DFT results

crystal & case & theory & remark & result \\
\hline
the aqueous equilibrium C6H8O7 ⇌ C6H7O7⁻ + H⁺ & ligand, in any protonation state: citrate & ωB97M-V/C-PCM//B3LYP-D4 with no outer waters and a literature proton hydration energy & the same calculation in ωB97M-V/SMD missed its lab check & pKa at 25 °C 4.7 \\
the aqueous equilibrium [PtCl3(H2O)]⁻ ⇌ [PtCl3(OH)]²⁻ + H⁺ & - & ωB97M-V/SMD//B3LYP-D4 with no outer waters and a literature proton hydration energy & this method missed its lab check; the method's mean absolute error on like measurements is 4.1 log units & pKa at 25 °C 8.3; standard Gibbs energy of reaction at 25 °C 47.1 kJ/mol \\
the aqueous equilibrium [SbF(OH)3]⁻ + H2O ⇌ [SbF(OH)4]²⁻ + H⁺ & - & LC-ωPBE-D3(BJ)/SMD//B3LYP-D4 with no outer waters and a literature proton hydration energy & the same calculation in ωB97M-V/SMD missed its lab check; the method's mean absolute error on like measurements is 4.1 log units & pKa at 25 °C 27.6 \\
aqueous deprotonation reaction [Co(HO₂)(H₂O)₅]⁺ → [Co(HO₂)(OH)(H₂O)₄] + H⁺ & ligand, in any protonation state: peroxide & PBE0-D3(BJ)/SMD//B3LYP-D4 with no outer waters and a literature proton hydration energy & the same calculation in ωB97M-V/SMD missed its lab check; the method's mean absolute error on like measurements is 4.1 log units & pKa at 25 °C 12.8 \\